First-principles data

monticellite (calcium magnesium orthosilicate), (121) face
functional: DFT-r2SCAN
surface energy per unit area: 1.4 J m⁻²